1. tetragonal iron manganese silicide (Fe2MnSi) in P42/mmc, tetragonal, (211) surface plane: r²SCAN WF 4.11 eV
2. cubic TaTc24Sn4 intermetallic in I-43m, cubic, (100) surface plane: r²SCAN WF 4.34 eV
3. monoclinic La6(NH2)2As5 in C2/m, monoclinic, (001) surface plane: r2SCAN+D4 WF 2.13 eV
4. Nb3Al2C2 in I4/mmm, (112) surface: r²SCAN WF 3.74 eV